According to PBEsol + harmonic transition-state theory on rescaled r2SCAN geometries and vibrations, interstitial hydrogen (H_i) diffusion in CoSi2 (Fm-3m, No. 225) (over-barrier hopping only) (remark: not checked against measurements) has a base-10 logarithm of the diffusivity D (m²/s) at 100 °C of -10.4, a base-10 logarithm of the diffusivity D (m²/s) at 400 °C of -8.8, a base-10 logarithm of the diffusivity D (m²/s) at 800 °C of -8.1, an Arrhenius activation energy E_a of diffusion at 400 °C of 0.26 eV and a log₁₀[D₀/(m² s⁻¹)] at 400 °C of -6.9.
According to DD-RSH-CAM, Cr_Sb in BiSbTe3 (P2/m, No. 10) (alloy with ordered site occupancies) (remark: this charge state isn't settled) has a r_min(Cr–Te), charge state q = -1 of 2.88 Å and a distance of the Cr atom from the lattice site, charge -1 of 0.17 Å.
According to PBEsol, the band of the Si-H stretch of SiH2 bonded to two O (the higher in wavenumber of 2 such; one mode per cell) at the reacting site after the step O-H* + O-SiH2(NEt2)* → (O)2SiH2* + HNEt2 (earlier: SiH2(NEt2)2 binds at O-H and loses NEt2 as HNEt2) on a-InGaZnO4 surface at a coverage of 6.9 OH/nm² (cell area 1.2 nm²) (remark: not checked against measurements; one small patch, and a learned potential made the glass; the product may have lower forms) has an infrared band strength per cell for out-of-plane polarisation of 91 km/mol.
According to r2SCAN, N on O's site next to S on O's site in wurtzite ZnO (P63mc) (charge +2, C1 symmetry, local vibrational mode: the 4th highest of 4, an asymmetric Zn-S-Zn stretch, in a phonon gap) (remark: its lab check passed, but had no case like this) has a vibrational frequency in the harmonic approximation of 280 1/cm, a ν̃_harm (¹⁴N → ¹⁵N at the defect's N) of 280 1/cm and a harmonic wavenumber ω for the ³⁴S-labeled defect (³⁴S replacing its own ³²S) of 277 1/cm.